crystal; symmetry; case; theory; result
SrMgO4; C2; -; HSE06; volume 12.3 Å3/atom
Mg2Sn2SbPAs2; P1; 2 + 2 superlattice; HSE06; theoretical bandgap 1.16 eV
Ni2Co2Ir; No. 85; 2/2 SL; r2SCAN; net magnetization 1.19 μ_B/atom
AgYMg2; No. 216; -; PET-OMAD-S (machine-learned potential); bulk modulus K 52 GPa
CoScC2; No. 38; -; PBEsol; elastic-constant Debye temperature T_D 690.6 K
InCdZn2Ca2Ba; No. 166; 2/2 SL; PBEsol; average DOS within approximately ±0.4 eV of the Fermi level 0.673 states/eV per atom
PrSCl; No. 129; -; LDA+U+SOC; net magnetization 0.63 μ_B/atom
PtFeNb2Ta2; No. 65; 2/2 SL; HISS+SOC; average DOS within approximately ±0.4 eV of the Fermi level 0.612 states/eV per atom